Simulation summary

The (210) surface plane of zinc-blende GeSi (atoms: as cut, against: water) was studied in r²SCAN+rVV10, where its semilocal ionisation energy equals 5.33 eV, its semilocal electron affinity equals 4.61 eV, its margin for making hydrogen at pH 7 without a hybrid equals -0.58 eV, its margin for making oxygen at pH 7 without a hybrid equals 0.08 eV and its limiting margin for splitting neutral water without a hybrid equals -0.58 eV.
The (11-1) surface of Cu2Ga2TeSe3 (space group C2) (atoms: as cut, against: water) was studied in r²SCAN+rVV10, where its semilocal ionisation energy equals 4.97 eV, its semilocal electron affinity equals 4.36 eV, its margin for making hydrogen at pH 7 without a hybrid equals -0.34 eV, its margin for making oxygen at pH 7 without a hybrid equals -0.29 eV and its limiting margin for splitting neutral water without a hybrid equals -0.34 eV.
The (0001) surface plane of rhombohedral Al4C3 (space group R-3m) (atoms: as cut) was studied in r²SCAN+rVV10, where its semilocal ionisation energy equals 3.64 eV and its semilocal electron affinity equals 1.97 eV.
The (010) surface plane of Zn2SnSiN4 (space group Pmn21) was studied in r2SCAN, where its semilocal ionisation energy equals 5.56 eV and its semilocal electron affinity equals 3.96 eV.
Within r²SCAN+rVV10, the (110) surface plane of K2HgSnSe4 (space group I-42m) (atoms: as cut) is found to have a semilocal ionisation energy of 3.08 eV and a semilocal electron affinity of 1.14 eV.
Within r²SCAN+rVV10, the (100) surface plane of SrSiF6 (space group Fm-3m) (remark: about 0.9 eV less on a face of like energy) is found to have a semilocal ionisation energy of 9.57 eV and a semilocal electron affinity of 1.72 eV.
The (110) surface plane of chalcopyrite-type CuInTe2 (atoms: as cut) was studied in r²SCAN+rVV10, where its semilocal ionisation energy equals 4.69 eV and its semilocal electron affinity equals 4.05 eV.
In the lab, ZnO (P63mc) shows an ionisation energy of 7.47 eV (valence band maximum relative to vacuum) and an electron affinity of 4.3 eV (n-type). The (100) surface plane of rock-salt ZnO (space group Fm-3m) was studied in r²SCAN+rVV10, where its semilocal ionisation energy equals 5.32 eV and its semilocal electron affinity equals 3.74 eV.
The (0001) surface of ThHOCl (space group P-3m1) was studied in r²SCAN+rVV10, where its semilocal ionisation energy equals 7.29 eV and its semilocal electron affinity equals 3.73 eV.
Within r²SCAN+rVV10, the (100) surface of KNdCdTe3 (space group Cmcm) (atoms: as cut, against: water) (remark: a learned potential puts a cut that couldn't be used 0.06 J/m² lower; 4f levels left out) is found to have a semilocal ionisation energy of 4.43 eV and a semilocal electron affinity of 2.90 eV.
Within r2SCAN, the (100) surface plane of Sr3Al2O6 (space group I4/mmm) is found to have a semilocal ionisation energy of 3.94 eV and a semilocal electron affinity of 1.27 eV.
As measured, the (110) surface of GaAs (F-43m) has an ionisation energy of 5.56 eV (single crystal, (110) face, cleaved surface, photoelectric yield) and an electron affinity of 4.07 eV (single crystal, (110) face, photoelectric threshold minus gap). Within r2SCAN, the (110) surface of zinc-blende GaAs (space group F-43m) is found to have a semilocal ionisation energy of 5.12 eV and a semilocal electron affinity of 4.17 eV.
The (0001) surface plane of trigonal Y2O2S was studied in r²SCAN+rVV10, where its semilocal ionisation energy equals 5.67 eV and its semilocal electron affinity equals 2.25 eV.
Within r²SCAN+rVV10, the (110) surface plane of Rb2HgSe2 (space group Pbam) (atoms: as cut) is found to have a semilocal ionisation energy of 3.69 eV and a semilocal electron affinity of 1.57 eV.
When the (100) surface of MgO (Fm-3m) is measured, the ionisation energy is 6.7 eV (rock-salt, (100) face). When MgO (Fm-3m) is measured, the electron affinity is 1 eV. The (100) surface of MgO (space group Fm-3m) (against: CdTe) was studied in r²SCAN+rVV10, where its semilocal ionisation energy equals 5.46 eV and its semilocal electron affinity equals -0.31 eV.
Within r²SCAN+rVV10, the (010) surface plane of GeSe2 (space group Fdd2) (against: water) (remark: about 0.4 eV more on a face of like energy) is found to have a semilocal ionisation energy of 5.91 eV and a semilocal electron affinity of 4.09 eV.